DFT results

Q: What does optB88-vdW give for Cu2 Hg1 O4 Si1 in Pmn2₁ (-2.25% [010] uniaxial strain)?
A: The V/N is 12 Å³ per atom.

Q: What does HSE06 hybrid DFT give for Ge1 O3 Ti1 in P4mm (at p = 16 GPa)?
A: The V/N is 11 Å³ per atom.